Calculated properties

Formula; Functional; Remark; Electron barrier height [eV]; Hole barrier height [eV]
Si (110) covered by WSi2, with N segregated at the interface; r²SCAN with HSE06 band edges; this method failed its lab check; 0.54; 0.57